Simulation summary

otherwise H-covered Si(001)-2×1, reaction C2H2(g) → C2H2* (addition to dangling bonds; one C atom bonds to each site) at the two atoms of one dimer (bare Ge and bare Ge), 2.36 nm² cell by transition-state theory on ωB97M-V//r2SCAN+rVV10 (remark: r2SCAN+rVV10 missed its lab check on barriers) => log10(rate/s⁻¹) per free site from the gas at 1 Torr, 400 °C 3.2, log10(rate/s⁻¹) per free site from the gas at 1 Torr, 600 °C 3.1, log10(rate/s⁻¹) per free site from the gas at 1 Torr, 800 °C 3.1, log10(rate/s⁻¹) per free site from the gas at 1 Torr, 1000 °C 3.2, log10 k_ads→TS (k in s⁻¹) at 400 °C 8.4, log10 k_ads→TS (k in s⁻¹) at 600 °C 9.2
otherwise H-terminated 4H-SiC(000-1) with bilayer steps, reaction C2H4(g) → C2H4* (addition to dangling bonds; one C atom bonds to each site) at an atom of a step's edge and a top atom bonded to it (bare Si and bare C), 2.62 nm² supercell by transition-state theory on HSE06-D3(BJ)//r2SCAN+rVV10 (remark: r2SCAN+rVV10 missed its lab check on barriers) => log10(rate/s⁻¹) per free site from the gas at 1 Torr, 1100 °C 2.9, log10(rate/s⁻¹) per free site from the gas at 1 Torr, 1350 °C 2.9, log10(rate/s⁻¹) per free site from the gas at 1 Torr, 1600 °C 2.9, log10 k_ads→TS (k in s⁻¹) at 1100 °C 11.0
anatase TiO2(101) without adsorbates, etch step CCl4(g) → CCl3 (near the surface, with no covalent bond to it) + Cl (on 1 Ti), where the CCl3 is held as a cation (CCl4 breaking its C-Cl bond), 1.16 nm² supercell by transition-state theory on rev-vdW-DF2//r2SCAN+rVV10 (remark: not checked against measurements; the saddle may be that of another motion) => log10(rate/s⁻¹) per free site, from the gas at 1 Torr and 25 °C -11.6, log10(rate/s⁻¹) per free site, from the gas at 1 Torr and 250 °C -5.7, log10(rate/s⁻¹) per free site, from the gas at 1 Torr and 600 °C -2.3, log10 k_ads→TS (s⁻¹) at 25 °C, adsorbed state as reactant -7.5, log10 k_ads→TS (s⁻¹) at 250 °C, adsorbed state as reactant 1.4, log10 k_ads→TS (s⁻¹) at 600 °C, adsorbed state as reactant 6.1
Si(100)-(2×1) surface with every surface dimer terminated by one F per atom, etch step F2(g) → F (on a further Si) + F (on a further Si and a further Si), with the surface's Si-Si parted (the first reaction of F2 near the Si-Si back bond of (*Si)SiF3; once the site has reacted with 2 F2), 1.18 nm² supercell by transition-state theory on RPBE//r2SCAN+rVV10 (remark: r2SCAN+rVV10 missed its lab check on barriers; a lower path may exist; another bond may react more easily; the saddle may be that of another motion) => log10(rate/s⁻¹) per free site, from the gas at 1 Torr and 25 °C -4.8, log10(rate/s⁻¹) per free site, from the gas at 1 Torr and 250 °C -1.4, log10(rate/s⁻¹) per free site, from the gas at 1 Torr and 600 °C 0.6
HfO2(-111) (monoclinic, fluorinated surface, 18.3 F/nm²), ligand transfer F* + HI → I* + HF, which hands I to a top Hf atom (originally bonded to 5 F and 3 O), 1.31 nm² supercell by transition-state theory on HSE06-D3(BJ)//r2SCAN+rVV10 (remark: r2SCAN+rVV10 missed its lab check on barriers; a lower path may exist; the starting site has a lower form; the surface is metastable, as it has a lower form) => log10(rate/s⁻¹) per free site, from the gas at 1 Torr and 150 °C -4.4, log10(rate/s⁻¹) per free site, from the gas at 1 Torr and 250 °C -3.1, log10(rate/s⁻¹) per free site, from the gas at 1 Torr and 350 °C -2.2, log10 k_ads→TS (s⁻¹) at 150 °C, adsorbed state as reactant 0.5, log10 k_ads→TS (s⁻¹) at 250 °C, adsorbed state as reactant 2.7, log10 k_ads→TS (s⁻¹) at 350 °C, adsorbed state as reactant 4.2
α-cristobalite SiO2(101) with 4.9 F atoms per nm², ligand transfer F* + AlCl3 → Cl* + AlFCl2, which hands Cl to a top Si atom (originally bonded to 3 O and 1 F), 1.63 nm² supercell by transition-state theory on HSE06-D3(BJ)//r2SCAN+rVV10 (remark: r2SCAN+rVV10 missed its lab check on barriers; a higher saddle may lie on the way; the products lie above the transition state) => log10(rate/s⁻¹) per free site, from the gas at 1 Torr and 150 °C -2.0, log10(rate/s⁻¹) per free site, from the gas at 1 Torr and 250 °C -1.5, log10(rate/s⁻¹) per free site, from the gas at 1 Torr and 350 °C -1.1, log10 k_ads→TS (s⁻¹) at 150 °C, adsorbed state as reactant 1.5, log10 k_ads→TS (s⁻¹) at 250 °C, adsorbed state as reactant 3.5, log10 k_ads→TS (s⁻¹) at 350 °C, adsorbed state as reactant 4.9
Ge(110) with a single hydrogen atom chemisorbed on each first-layer germanium atom, etch step (*Ge)(*GeH)2GeH + HF(g) → (*Ge)(*GeH)GeHF + *GeH2 (HF breaking the Ge-Ge chain bond), cell area 1.36 nm² by transition-state theory on HSE06-D3(BJ)//r2SCAN+rVV10 (remark: r2SCAN+rVV10 missed its lab check on barriers) => log10(r/s⁻¹) for barrier crossing per vacant site from the gas at 1 Torr and 25 °C -28.3, log10(r/s⁻¹) for barrier crossing per vacant site from the gas at 1 Torr and 250 °C -14.7, log10(r/s⁻¹) for barrier crossing per vacant site from the gas at 1 Torr and 600 °C -7.4, log10 of the elementary-step rate constant in s⁻¹ from the adsorbed state at T = 25 °C -21.4
hydroxyl-terminated α-Al2O3(0001), 15.3 bridging OH per nm², reaction O-Hf(NEtMe)3* + H2O → O-Hf(NEtMe)2(OH)* + HNEtMe (co-reactant's ligand exchange; following O-H* + Hf(NEtMe)4 → O-Hf(NEtMe)3* + HNEtMe; the grafted Hf is bonded to one O and two OH of the surface), 1.37 nm² supercell by transition-state theory on r2SCAN+rVV10 (remark: this method missed its lab check on barriers) => log10(rate/s⁻¹) per free site from the gas at 1 Torr, 100 °C 0.6, log10(rate/s⁻¹) per free site from the gas at 1 Torr, 200 °C 1.0, log10(rate/s⁻¹) per free site from the gas at 1 Torr, 300 °C 1.3, log10(rate/s⁻¹) per free site from the gas at 1 Torr, 400 °C 1.6, log10 k_ads→TS (k in s⁻¹) at 100 °C 2.7, log10 k_ads→TS (k in s⁻¹) at 200 °C 4.9